At the PBEsol ΔSCF on r2SCAN+rVV10 geometries level, a C atom (in C12H29N3Ta; bonded to 3 H and C; one of 7 alike) of the adsorbed product of the step O-H* + Ta(NtBu)(NEt2)3 → O-Ta(NtBu)(NEt2)2* + HNEt2 on amorphous HfO2 surface at a coverage of 6.7 OH per nm² (adsorbed at an areal density of 0.84/nm²) (remark: its lab check passed, but had no case like this; one small patch, and a learned potential made the glass; the product may have lower forms) shows a C 1s binding energy (referenced to the vacuum level of the adsorbate-free surface, calibrated to one measured line) of 289.00 eV.